Calculated properties

Crystal & Symmetry & Theory & Average volume per atom [Å^3/atom] \\
\hline
MoVNb$_{2}$ & Fm$\bar{3}$m & optB86b-vdW & 16 \\